First-principles data

With r2SCAN, we obtain for Mn5Fe3 (Cmmm) a maximum ρλ over the transport axes of 28.0 ×10⁻¹⁶ Ω m² and a spin polarization of the current of -16 %.